vacancy on the Si site near the interface of the ZrO2/SiO2 layers on Si(001), 1.7 Å into the Si from interface 1, the upper (001) face of Si against SiO2, at a site bonded to 4 Si | HISS (remark: one site in one model; a nearby site is lower; a lower state of another sort isn't counted; includes a wider rearrangement of the stack; not converged with the cell's size; the same calculation in HSE06 missed its lab check) | effective correlation energy U (charge -1): 0.69 eV
clean monoclinic ZrO2(001), ordered monolayer of the amine C18H39N (R-NH2 → RNH2*, R = octadecyl), 3.73 molecules per nm², 1 per cell | BEEF-vdW on rev-vdW-DF2 geometries (remark: not checked against measurements; the surface may rebuild to a lower form) | reaction energy per molecule (from the uncoated surface and the gas, negative if favourable): -2.27 eV
a single Co adatom at an A step (with a square microfacet) of Au(111) | transition-state theory on r²SCAN+rVV10 (remark: this method missed its lab check on barriers; only a scale, as the barrier is under 3 kT) | rate per path of hopping on the terrace (250 °C): 1.9e+11 s⁻¹ | rate per path of hopping on the terrace (400 °C): 3.1e+11 s⁻¹
amorphous In-Ga-Zn oxide (In:Ga:Zn = 2:1:3), mean spectrum of 8 random O atoms, defect-free, quenched sample 5, 1 eV broadening, energy scale calibrated to ZnO's measured peak | r²SCAN with half a core hole (remark: not checked against measurements; a learned potential made the glass) | peak cross-section of the O K-edge absorption (1st of 2 peaks): 0.95 Mb | peak cross-section of the O K-edge absorption (2nd of 2 peaks): 1.00 Mb
one N atom on free-standing monolayer h-BN with a four-atom hole (one N and its three neighbours) whose 6 rim atoms are replaced by O | HSE06-D3(BJ) on r²SCAN+rVV10 geometries (remark: r2SCAN+rVV10 missed the one such barrier measured; the atom probably desorbs more easily than it passes; changing places with one of the sheet's atoms may be far easier; partly strain, at r2SCAN+rVV10's lattice constant) | barrier to pass through the sheet from where it lands: 0.55 eV
substitutional N on the O site in amorphous Ga-Zn-O (Ga:Zn = 2:1), at an O site originally bonded to Ga at 1.80 Å, Ga at 1.84 Å, Zn at 2.13 Å | DFT-r2SCAN (remark: a learned potential made the glass; not checked against measurements, and a related check on crystals missed; the RPA puts such levels lower in energy; one site in one model) | transition level below conduction band (+1/-1): 1.07 eV
amorphous In-Ga-Zn oxide (In:Ga:Zn = 3:1:1), O atom (neighbours In at 2.08 Å (which has 4 O), In at 2.21 Å (5 O), In at 2.32 Å (6 O), In at 2.34 Å (4 O); 3.19 Å from the defect) at an O vacancy holding one H (charge 0; as H on metal; the missing O was bonded to 1 In and 3 Zn; nearest metals Zn at 2.0 Å, Zn at 2.0 Å, In at 2.2 Å, Zn at 2.8 Å and In at 3.0 Å) | HSE06 on r²SCAN geometries (remark: a learned potential made the glass; it may ionize in a larger cell; this form is never the stable one in HSE06) | net s spin on the atom (in its PAW sphere): 0.015 electrons | net p spin on the atom (in its PAW sphere): 0.104 electrons
monoclinic HfO2 (P21/c), In on Hf's site next to N on O's site, charge +3, spin 1/2, on the O site with 3 Hf at a mean 2.08 Å, about C1 symmetry, nucleus: O with 4 Hf at 2.11 to 2.26 Å, 2.52 Å from the atom with the most spin | DFT-HSE06 | principal ¹⁷O hyperfine value (smallest in size): -6.35 MHz | principal ¹⁷O hyperfine value (middle in size): -6.41 MHz | principal ¹⁷O hyperfine value (largest in size): -16.2 MHz | core-polarization part of the isotropic ¹⁷O hyperfine coupling: 2.29 MHz
C-type (bixbyite) In2O3(111) without adsorbates, surface In atom (bonded to 5 O, and to O of the adsorbate; 1.1 Å below the adsorbate-free surface's top heavy atom) beside intact adsorbed MoO2Cl2, coverage 0.56 per nm² | HSE06 ΔSCF on r²SCAN+rVV10 geometries (remark: its lab check passed, but had no case like this; at best metastable, as a reacted form is lower) | core-level In 3d5/2 binding-energy shift (relative to the substrate's own line): 0.55 eV
wurtzite BeO (P63mc), W on Be's site | DD-RSH-CAM | distance from the W atom to its nearest neighbour, O (charge +4): 1.77 Å | displacement of the W atom from the lattice site (charge +4): 0.23 Å | distance from the W atom to its nearest neighbour, O (charge +3): 1.77 Å | displacement of the W atom from the lattice site (charge +3): 0.29 Å | distance from the W atom to its nearest neighbour, O (charge +2): 1.87 Å | displacement of the W atom from the lattice site (charge +2): 0.26 Å
ordered Hf0.5Zr0.5O2 (Pc, no. 7), defect pair of a missing O atom and Mg incorporated on the Hf sublattice, polar orthorhombic phase, Hf and Zr in alternate (001) planes, charge -1, spin 1/2, on the O site with 2 Hf and 1 Zr at a mean 2.11 Å, about C1 symmetry, nucleus: Mg with 5 O at 2.09 to 2.19 Å, part of the defect, 3.97 Å from the atom with the most spin | r²SCAN on HSE06 geometries | quadrupole coupling eQVzz/h of ²⁵Mg: -7.50 MHz | net spin on the atom (in its Voronoi cell): 0.106 electrons
amorphous In-Zn oxide (In:Zn = 2:1), In atom (bonded to 5 O; 3.56 Å from the defect) at interstitial H (charge +1; as a hydroxyl; nearest metals In at 2.6 Å, In at 2.6 Å, In at 2.6 Å, In at 2.7 Å and Zn at 2.8 Å) | HSE06 on r²SCAN geometries (remark: such values missed their lab check, which had only other elements; a learned potential made the glass; includes a lasting rearrangement of the glass) | quadrupole coupling C_Q of ¹¹⁵In: 180 MHz
the reaction HCHO* → HCO* + H* on Ru(0001) precovered with 1.3 hfac per nm², 1.59 nm² cell, hfac: hexafluoroacetylacetonate | harmonic transition-state theory on optB88-vdW//rev-vdW-DF2 (remark: the same calculation in rev-vdW-DF2 missed its lab check on clean surfaces' barriers; any barrier to entering the layer is left out) | log10 of the reaction probability per collision from the gas (300 °C, if the layer doesn't block it): 0.0
bare rutile TiO2(110), C atom (in C3H9Si; bonded to 3 H and Si; C-Si 1.86 Å; one of 2 alike) of reacted SiMe3Cl (split into C3H9Si (on O) and Cl (on Ti)), coverage 0.87 per nm² | HSE06 ΔSCF on r²SCAN+rVV10 geometries (remark: not checked against measurements; other products may be lower) | core-level C 1s binding-energy shift (relative to C bonded to 3 H and Si in gaseous SiMe3Cl): -0.99 eV
clean Cu(100), ordered monolayer of the alkyne C8H6 (R-C≡CH → RCC* + ½ H2, R = phenyl), 3.94 molecules per nm², 2 per cell | BEEF-vdW on rev-vdW-DF2 geometries (remark: not checked against measurements) | reaction energy per molecule (from the uncoated surface and the gas, negative if favourable): -0.85 eV | work function of the uncoated surface: 4.77 eV
amorphous gallium-zinc oxide (1:5 Ga:Zn), O atom (bonded to 1 Ga and 2 Zn; 1.89 Å from the defect) at interstitial H (charge +1; as a hydroxyl; nearest metals Zn at 2.4 Å, Zn at 2.6 Å, Zn at 3.1 Å, Ga at 3.1 Å and Zn at 3.1 Å) | DFT-r2SCAN (remark: not checked against measurements; a learned potential made the glass; without the cell's charged background, about 0.2 eV higher per unit of positive charge; with the core hole its sign may differ) | initial-state O 1s binding-energy shift (relative to its element's mean in the defect-free film): 0.18 eV | initial-state O 1s binding-energy shift (relative to the same atom without the defect): 0.38 eV
otherwise H-covered Ge(001)-2×1, reaction SiHCl3(g) → SiHCl2* + Cl* (dissociative adsorption; SiHCl2 goes to the Ge atom and Cl to the Ga atom) at the two atoms of one dimer (bare Ge and bare Ga), 2.56 nm² cell | transition-state theory on r²SCAN+rVV10 (remark: this method missed its lab check on barriers) | log10 of the rate of crossing the barrier in s⁻¹ (from the gas at 1 Torr, per free site, 300 °C): -0.6 | log10 of the rate of crossing the barrier in s⁻¹ (from the gas at 1 Torr, per free site, 400 °C): -0.3 | log10 of the rate of crossing the barrier in s⁻¹ (from the gas at 1 Torr, per free site, 500 °C): -0.1 | log10 of the rate constant of crossing the barrier in s⁻¹ (from the adsorbed state, 300 °C): 6.8 | log10 of the rate constant of crossing the barrier in s⁻¹ (from the adsorbed state, 400 °C): 7.6 | log10 of the rate constant of crossing the barrier in s⁻¹ (from the adsorbed state, 500 °C): 8.2
WS2 (tungsten disulfide), S knock-on, 2H polytype, bonded to 3 W, 150-atom cell at 0 K, at r2SCAN+rVV10's lattice, kicked about 3° off [0001], 47° from pointing at a bonded neighbour, on a line that passes 0.2 Å from the S atom 3.1 Å ahead, one trajectory after a recoil of 35.7 eV | r²SCAN molecular dynamics (remark: may be off, as a trajectory didn't conserve energy well) | distance of the struck atom from its site (at 3.88 fs): 0.56 Å | distance of the struck atom from its site (at 5.51 fs): 0.78 Å | distance of the struck atom from its site (at 8.17 fs): 1.11 Å | distance of the struck atom from its site (at 12.33 fs): 1.55 Å | distance of the struck atom from its site (at 18.34 fs): 1.96 Å | distance of the struck atom from its site (at 26.39 fs): 2.21 Å
InGaZnO4 (amorphous, quench rate = 270 K/ps), O atom (bonded to 1 In and 2 Ga; 3.25 Å from the defect) at an O vacancy with one H 2.7 Å away (charge -1; as H on metal; the missing O was bonded to 1 In, 1 Ga and 1 Zn; the metals nearest to the vacant site are In at 1.3 Å, Ga at 1.6 Å, Zn at 2.7 Å, In at 3.1 Å and Ga at 3.4 Å) | DFT-r2SCAN (remark: such values missed their lab check; a learned potential made the glass; metals trap two of the electrons, and in HSE06 such forms are almost never as stable as charge +1) | quadrupole coupling C_Q of ¹⁷O: 5.34 MHz | field-gradient asymmetry η: 0.41
alpha-quartz germanium dioxide (P3121, no. 152), defect pair of Si incorporated on the Ge sublattice and Hf incorporated on the Ge sublattice, charge 0, C1 symmetry | PBEsol at r²SCAN's lattice | mean distance from Si to 4 O neighbours (for the defect's Si): 1.633 Å
cubic diamond (carbon), defect pair of a substitutional N atom and a substitutional Mg atom, in its lowest form at each charge | DD-r²SCAN | lowest principal value of the elastic dipole (positive if it expands the crystal) (charge -1, Fermi level at the valence band top): 29.1 eV | middle principal value of the elastic dipole (positive if it expands the crystal) (charge -1, Fermi level at the valence band top): 30.0 eV | highest principal value of the elastic dipole (positive if it expands the crystal) (charge -1, Fermi level at the valence band top): 30.0 eV
polar orthorhombic (Pca21) HfO2 with Y on 6.25% of the cation sites and compensating vacancies on 1.56% of the O sites, clamped to the polar phase's (111) plane at +2% biaxial strain, in its own lowest orientation, one quasi-random Hf30Y2O63 cell | DFT-PBEsol (remark: not checked against measurements) | energy relative to the polar Pca21 film: 0.0 meV per formula unit
HfSiO4 (I41/amd), P on Si's site next to Ti on Hf's site, charge -1, spin 1, about Cs symmetry, nucleus: Ti with 7 O at 2.13 to 2.46 Å, part of the defect and with the most spin | DD-PBE0 on HSE06 geometries (remark: not checked against measurements; the sign means little, as η is near 1) | quadrupole coupling eQVzz/h of ⁴⁷Ti: -49.6 MHz
Zr at the Rh(111)‖3C-SiC(111) coincidence interface, SiC being Si-terminated, most stable site, one solute atom per 0.75 nm², matched at 4:3 surface cells, rotated by 30°, SiC strained by 0.7% and 0.7% | DFT-r2SCAN (remark: an idealized interface, with no sites tried inside the SiC) | shortest Zr-C distance from the solute: 2.55 Å | shortest Zr-Rh distance from the solute: 2.68 Å | shortest Zr-Si distance from the solute: 2.84 Å | Bader charge of the Zr solute: 1.75 e | Hirshfeld magnetic moment of the Zr solute: 0.00 μB | Voronoi volume of the Zr solute: 14.6 Å³
cyclo[C(O)CCH2CHCCCH2CH2]_ads → cyclo[CCCH2CH2CCCH2CH]_ads + O_ads at the iridium (100) surface | RPBE//rev-vdW-DF2 | activation barrier from the adsorbed reactant: 1.36 eV
zinc-blende GeSi (F-43m), S on Ge's site, ordered model, neutral | DFT-PBEsol (remark: rough, as its electronic state depends on the k-points) | distance from S to Si (the 4 nearest Si): 2.46 Å
gas-phase ligand exchange between Al(C2H5)(CH3)2 and Zn(C2H5)2 to form Al(C2H5)2(CH3) and Zn(C2H5)(CH3) | ωB97X-D3(BJ) | Al-C distance (new bond in the first product): 1.96 Å | Al-C Mayer bond order (new bond in the first product): 1.02 | Hirshfeld charge on the Al in the first product: 0.58 e | Zn-C distance (new bond in the second product): 1.94 Å | Zn-C Mayer bond order (new bond in the second product): 1.01 | Hirshfeld charge on the Zn in the second product: 0.48 e
clean Mo(110), band of the skeletal bend at C bonded to O and W (mixed with the skeletal bend at W bonded to five C and four Mo; skeletal bend at C bonded to three Mo, O and W; 3 modes per cell) at the reacting site after the step W(CO)6 → W(CO)5* + CO*, 1.1 nm² cell | rev-vdW-DF2 (remark: such values missed their lab check in r2SCAN+rVV10; the product may have lower forms) | harmonic wavenumber (intensity-weighted mean): 489 cm-1
diamond cubic Si (Fd-3m), As on Si's site next to Se on Si's site, in its lowest form at each charge | DFT-r2SCAN | lowest principal value of the elastic dipole (positive if it expands the crystal) (charge 0): 1.5 eV | middle principal value of the elastic dipole (positive if it expands the crystal) (charge 0): 1.5 eV | highest principal value of the elastic dipole (positive if it expands the crystal) (charge 0): 11.1 eV
distorted, bare (100) slab of cubic TaN, F atom (bonded to Ta of the surface) of reacted CF (split into C (on N and Ta) and F (on Ta)), coverage 0.65 per nm² | r²SCAN ΔSCF on r²SCAN+rVV10 geometries (remark: not checked against measurements; the thin slab distorts; the surface is metastable, as it has a lower form; the slab is probably too thin, so it may be 0.4 eV off; other products may be lower) | core-level F 1s binding-energy shift (relative to F bonded to H in gaseous HF, after adding the adsorbate-free surface's work function): -6.73 eV | initial-state part of the F 1s shift (relative to F bonded to H in gaseous HF, after adding the adsorbate-free surface's work function): -1.77 eV | final-state (screening) part of the F 1s shift (relative to F bonded to H in gaseous HF, after adding the adsorbate-free surface's work function): -4.96 eV
H-covered GaN(0001) surface with (2×2) periodicity and N adatoms, neutral P atom on N's site, 1.05 nm² cell | r²SCAN+rVV10 | mean length of the P atom's bonds to the host (in an adatom's place): 2.44 Å | mean length of the P atom's bonds to the host (in the second atomic layer): 2.34 Å | mean length of the P atom's bonds to the host (in the fourth atomic layer): 2.21 Å | mean length of the P atom's bonds to the host (in the sixth atomic layer): 2.20 Å
wurtzite AlN alloyed with Be and Ge at 4.17% and 4.17% of the cation sites, respectively, stress-free, one quasi-random Al44Be2Ge2N48 cell, uniform polarization reversal through the layered hexagonal structure | HSE06 on r²SCAN+rVV10 geometries (remark: not checked against measurements) | switching barrier: 245.1 meV per formula unit